With r2SCAN meta-GGA, we obtain for a Ca-for-Y substitution in SrY2O4 (strontium yttrium oxide) in Fd-3m (1-in-8 replacement) a lattice constant a of 9.793 Å, a mean distance from the doped site to its 6 nearest neighbours of 2.373 Å and a change in volume per atom of 0.420 %.
Calculations on a Ta-for-Sc substitution (next to 1 Pd, 4 Rh and 3 Zn) in Sc4Rh2PdZn in R-3m (1-in-16 replacement) with r2SCAN+SOC yield a density of states within about 0.4 eV of the Fermi level of 0.592 states/eV per atom.
Calculations on the ordered In0.25Al0.75P (010) surface in Cm (slab thickness = 3.9 Å) with r2SCAN meta-GGA yield an electron affinity of 3.60 eV.
Calculations on the CaZn2Si2 (100) surface in I4/mmm (slab thickness = 6.3 Å) with vdW-DF3-opt2 yield a density of states within about 0.2 eV of the Fermi level of 0.465 states/eV per atom.
With HSE06 hybrid DFT, we obtain for FeSbTe in P2_1/c a calculated smallest direct gap of 1.070 eV.
With MACE-MPA-0+D3(BJ) (machine-learned potential), we obtain for Ca2BiSbO6 in R-3 a shear modulus (Hill average) of 57.50 GPa, a Young's modulus (Hill average) of 149.8 GPa, an elastic constant C11 of 237.7 GPa, an elastic constant C12 of 116.4 GPa, an elastic constant C13 of 74.71 GPa and an elastic constant C33 of 166.4 GPa.
With DFT (PBEsol), we obtain for U4B3C5 in Pmm2 a formation energy of -0.38 eV per atom.
Calculations on the NiAgF2 (11-20) surface in R-3m (slab thickness = 8.7 Å) with AM05 yield a work function of 4.16 eV.